Calculated properties

near-interface Al_Ga in an a-Al2O3/a-InGaZnO4 stack, within a-InGaZnO4, 1.1 Å beyond interface 1, first shell of 4 O / TASK (remark: one site in one model; one charge is only metastable; the glass itself may hold the carrier; the same calculation in HSE06 missed its lab check) / transition level above valence band of amorphous InGaZnO4 (+1/0) -0.10 eV
vacant O site with NH introduced, located close to where amorphous SiO2 meets amorphous InGaZnO4 in model 2, within non-crystalline InGaZnO4, 2.3 Å from interface no. 1 / HISS (remark: one site in one model; a metastable level in HSE06; the passivant doesn't stay bonded at the defect; the defect moves or rebonds away from this site; includes a wider rearrangement of the stack; an unsure charge correction; the same calculation in HSE06 missed its lab check) / transition level above valence band of amorphous InGaZnO4 (+4/+3) 1.49 eV
C on O's site with added H near the interface of amorphous HfO2 on amorphous InGaZnO4, 6.7 Å into the amorphous InGaZnO4 from interface 1 / r²SCAN (remark: one site in one model; a metastable level in HSE06; the glass itself may hold the carrier; the same calculation in HSE06 missed its lab check) / transition level above valence band of amorphous InGaZnO4 (0/-1) 1.14 eV